DFT results

At the GGA-PBEsol level, Al4MgRh5 in P4/mmm shows a lowest optical phonon frequency at Γ (imaginary shown as negative) of 77.46 1/cm.
According to GGA-PBEsol, Al3Mo2 in I4/mmm has a lowest optical phonon frequency at Γ (imaginary shown as negative) of 140.5 1/cm.